Simulation summary

compound & case & method & remark & result \\
\hline
bare Si(001)-2×1 surface with one C atom occupying the closest equivalent top-layer position that has no bond to the site & reaction AsH3(g) → AsH2* + H* (dissociative adsorption) at the two atoms of one dimer (bare Si and bare Si), 2.36 nm² simulation cell & transition-state theory on r²SCAN+rVV10 & this method missed its lab check on barriers & log10 of the rate of crossing the barrier in s⁻¹ (from the gas at 1 Torr, per free site, 600 °C) 4.4; log10 of the rate of crossing the barrier in s⁻¹ (from the gas at 1 Torr, per free site, 800 °C) 4.1; log10 of the rate of crossing the barrier in s⁻¹ (from the gas at 1 Torr, per free site, 1000 °C) 4.0; log10 of the rate constant of crossing the barrier in s⁻¹ (from the adsorbed state, 400 °C) 8.7; log10 of the rate constant of crossing the barrier in s⁻¹ (from the adsorbed state, 600 °C) 9.7; log10 of the rate constant of crossing the barrier in s⁻¹ (from the adsorbed state, 800 °C) 10.2 \\
otherwise H-covered Si(001) with a (2×1) reconstruction & reaction Si3H8(g) → SiH(SiH3)2* + H* (dissociative adsorption; SiH(SiH3)2 goes to the Ge atom and H to the Si atom) at the two atoms of one dimer (bare Si and bare Ge), 2.36 nm² simulation cell & transition-state theory on HSE06-D3(BJ)//r²SCAN+rVV10 & r2SCAN+rVV10 missed its lab check on barriers & log10 of the rate of crossing the barrier in s⁻¹ (from the gas at 1 Torr, per free site, 400 °C) 3.9; log10 of the rate of crossing the barrier in s⁻¹ (from the gas at 1 Torr, per free site, 600 °C) 3.3; log10 of the rate of crossing the barrier in s⁻¹ (from the gas at 1 Torr, per free site, 800 °C) 2.9; log10 of the rate of crossing the barrier in s⁻¹ (from the gas at 1 Torr, per free site, 1000 °C) 2.6; log10 of the rate constant of crossing the barrier in s⁻¹ (from the adsorbed state, 400 °C) 10.0; log10 of the rate constant of crossing the barrier in s⁻¹ (from the adsorbed state, 600 °C) 10.5 \\
amorphous SiO$_2$ surface bearing 4.1 OH per square nanometre & etch step (*O)3Si(OH) + SF4(g) → (*O)3SiF + SF3(OH)(g) (SF4 replacing OH), site with one Si atom initially bonded to four O atoms (1.59, 1.61, 1.64, 1.65 Å), 1.45 nm² surface cell & transition-state theory on ωB97M-V//r²SCAN+rVV10 with a CCSD(T) cluster correction & r2SCAN+rVV10 missed its lab check on barriers; one patch of a glass that a learned potential made; one site of one small amorphous model; the surface is metastable, as it has a lower form & log10 of the rate of crossing the barrier in s⁻¹ (from the gas at 1 Torr, per free site, 25 °C) -14.1; log10 of the rate of crossing the barrier in s⁻¹ (from the gas at 1 Torr, per free site, 250 °C) -7.7; log10 of the rate of crossing the barrier in s⁻¹ (from the gas at 1 Torr, per free site, 600 °C) -4.1; log10 of the rate constant of crossing the barrier in s⁻¹ (from the adsorbed state, 25 °C) -9.3; log10 of the rate constant of crossing the barrier in s⁻¹ (from the adsorbed state, 250 °C) -0.2; log10 of the rate constant of crossing the barrier in s⁻¹ (from the adsorbed state, 600 °C) 4.7 \\
adsorbate-free Si(001)-(2×1) with one P atom immediately below the reaction site & reaction PH3(g) → PH2* + H* (dissociative adsorption) at the two atoms of one dimer (bare Si and bare Si), 2.36 nm² simulation cell & transition-state theory on rev-vdW-DF2//r²SCAN+rVV10 & r2SCAN+rVV10 missed its lab check on barriers & log10 of the rate of crossing the barrier in s⁻¹ (from the gas at 1 Torr, per free site, 400 °C) 4.7; log10 of the rate of crossing the barrier in s⁻¹ (from the gas at 1 Torr, per free site, 600 °C) 4.2; log10 of the rate of crossing the barrier in s⁻¹ (from the gas at 1 Torr, per free site, 800 °C) 3.8; log10 of the rate of crossing the barrier in s⁻¹ (from the gas at 1 Torr, per free site, 1000 °C) 3.6 \\
Br-terminated Ge(100)-(2×1) (one Br per dimer atom) & etch step (*Ge)2(*GeBr)GeBr + Br2(g) → (*Ge)2GeBr2 + *GeBr2 (Br2 breaking the Ge-Ge dimer bond), lateral cell size: 1.28 nm² & transition-state theory on r²SCAN+rVV10 & this method missed its lab check on barriers; a lower path may exist & log10 of the rate of crossing the barrier in s⁻¹ (from the gas at 1 Torr, per free site, 25 °C) -4.7; log10 of the rate of crossing the barrier in s⁻¹ (from the gas at 1 Torr, per free site, 250 °C) -1.8; log10 of the rate of crossing the barrier in s⁻¹ (from the gas at 1 Torr, per free site, 600 °C) -0.1; log10 of the rate constant of crossing the barrier in s⁻¹ (from the adsorbed state, 25 °C) 2.0; log10 of the rate constant of crossing the barrier in s⁻¹ (from the adsorbed state, 250 °C) 6.4; log10 of the rate constant of crossing the barrier in s⁻¹ (from the adsorbed state, 600 °C) 8.7 \\
otherwise Cl-covered Si(001) with a (2×1) reconstruction & reaction Ge2H6(g) → GeH3* + GeH3* (dissociative adsorption) at the two atoms of one dimer (bare Si and bare Si), 2.36 nm² simulation cell & transition-state theory on HSE06-D3(BJ)//r²SCAN+rVV10 with a ωB97M-V cluster correction & r2SCAN+rVV10 missed its lab check on barriers; a lower path may exist & log10 of the rate of crossing the barrier in s⁻¹ (from the gas at 1 Torr, per free site, 400 °C) 0.0; log10 of the rate of crossing the barrier in s⁻¹ (from the gas at 1 Torr, per free site, 600 °C) 0.5; log10 of the rate of crossing the barrier in s⁻¹ (from the gas at 1 Torr, per free site, 800 °C) 0.8; log10 of the rate of crossing the barrier in s⁻¹ (from the gas at 1 Torr, per free site, 1000 °C) 1.1; log10 of the rate constant of crossing the barrier in s⁻¹ (from the adsorbed state, 400 °C) 5.2; log10 of the rate constant of crossing the barrier in s⁻¹ (from the adsorbed state, 600 °C) 6.9 \\
fluorinated α-Al2O3(0001), with 15.3 bridging F per nm² & etch step *AlF3 + HCl(g) → *AlF3-Cl + H (on 1 O) (HCl splitting its H-Cl bond), in-plane supercell area: 1.37 nm2 & transition-state theory on r²SCAN+rVV10 & not checked against measurements; a lower path may exist; a surface atom is also pulled from its site & log10 of the rate of crossing the barrier in s⁻¹ (from the gas at 1 Torr, per free site, 25 °C) -70.5; log10 of the rate of crossing the barrier in s⁻¹ (from the gas at 1 Torr, per free site, 250 °C) -39.0; log10 of the rate of crossing the barrier in s⁻¹ (from the gas at 1 Torr, per free site, 600 °C) -22.2; log10 of the rate constant of crossing the barrier in s⁻¹ (from the adsorbed state, 25 °C) -64.1 \\
β-phase Si$_3$N$_4$ (0001) surface functionalized with NH$_2$ at 6.0 groups/nm² and NH at 6.0 groups/nm² & etch step (*N)2(*NH)Si(OH) + HCOOH(g) → (*N)(*NH)Si(OCHO)(OH) + *NH (HCOOH breaking the Si-N back bond (to *N)), lateral cell size: 1.50 nm² & transition-state theory on HSE06-D3(BJ)//r²SCAN+rVV10 & r2SCAN+rVV10 missed its lab check on barriers; a higher saddle may lie on the way & log10 of the rate of crossing the barrier in s⁻¹ (from the gas at 1 Torr, per free site, 25 °C) -20.6; log10 of the rate of crossing the barrier in s⁻¹ (from the gas at 1 Torr, per free site, 250 °C) -11.4; log10 of the rate of crossing the barrier in s⁻¹ (from the gas at 1 Torr, per free site, 600 °C) -6.3; log10 of the rate constant of crossing the barrier in s⁻¹ (from the adsorbed state, 25 °C) -20.2; log10 of the rate constant of crossing the barrier in s⁻¹ (from the adsorbed state, 250 °C) -6.3; log10 of the rate constant of crossing the barrier in s⁻¹ (from the adsorbed state, 600 °C) 1.2 \\